Simulation summary

Q: What does r2SCAN give for monoclinic La₃CoGe in P2₁/m?
A: The 46 component of the elastic stiffness tensor in Voigt notation is 3.5 GPa.